First-principles data

When tetragonal CeSmO₂Cl₂ (P4mm) is calculated with r2SCAN+U, the nearest neighbours (Sm–O) is 2.32 Å, the nearest neighbours (Ce–O) is 2.35 Å and the nearest neighbours (Sm–Cl) is 3.09 Å.
When NaMg4Os2H13 (P63/mmc) is calculated with r²SCAN, the nearest neighbours (Os–H) is 1.68 Å, the nearest neighbours (Mg–H) is 2.04 Å and the nearest neighbours (Na–H) is 2.35 Å.
We ran r²SCAN on orthorhombic Ce₂Ni₂Sn (Immm) and found that its nearest neighbours (Ni–Ni) is 2.45 Å, its nearest neighbours (Ni–Sn) is 2.72 Å and its nearest neighbours (Ce–Ni) is 3.02 Å.
We ran r2SCAN+U on tetragonal NiRhNbO₆ (P4₂nm) and found that its nearest neighbours (Rh–O) is 1.91 Å, its nearest neighbours (Nb–O) is 1.96 Å and its nearest neighbours (Ni–O) is 1.99 Å.
When tetragonal NiAuAl₂ (P4/mmm) is calculated with r²SCAN, the nearest neighbours (Ni–Al) is 2.50 Å and the nearest neighbours (Au–Al) is 2.75 Å.
We ran r²SCAN on Y2Ir2Ga (C2/c) and found that its nearest neighbours (Ir–Ga) is 2.55 Å and its nearest neighbours (Y–Ir) is 2.89 Å.
When monoclinic Mg₄RhAu (C2/m) is calculated with r²SCAN, the nearest neighbours (Mg–Rh) is 2.69 Å and the nearest neighbours (Mg–Au) is 2.78 Å.
We ran r²SCAN on tetragonal LaRu₂As₂ (P4/nmm) and found that its nearest neighbours (Ru–As) is 2.46 Å and its nearest neighbours (La–As) is 3.21 Å.
When tetragonal LiTl₃O₄ (I4̄2m) is calculated with r²SCAN, the nearest neighbours (Li–O) is 2.03 Å and the nearest neighbours (Tl–O) is 2.19 Å.
When tetragonal Lu₂MgGe₂ (P4/mbm) is calculated with r²SCAN, the nearest neighbours (Ge–Ge) is 2.51 Å, the nearest neighbours (Mg–Ge) is 2.81 Å and the nearest neighbours (Lu–Ge) is 2.87 Å.
When rhombohedral Cs₃La₃PuO₈ (R3̄m) is calculated with r²SCAN, the nearest neighbours (Pu–O) is 2.27 Å, the nearest neighbours (La–O) is 2.43 Å and the nearest neighbours (Cs–O) is 3.15 Å.
When C15 TiFe₂ is calculated with r²SCAN, the nearest neighbours (Fe–Fe) is 2.41 Å and the nearest neighbours (Ti–Fe) is 2.83 Å.